Formula	Space group	Theory	μ_spin(U) [Bohr magnetons]	experimental value
rocksalt uranium monoxide	-	DFT-PBE	1.54	-
uranium trialuminide	Pm-3m, cubic	vdW-DF3-opt2	2.03	-
Ru2 Si2 U1	I4/mmm, tetragonal	rVV10	1.93	ordered moment = 0.03 μB (for U, low temperature ordered moment)
AlB2-type uranium diboride	-	r2SCAN+D3	0.98	-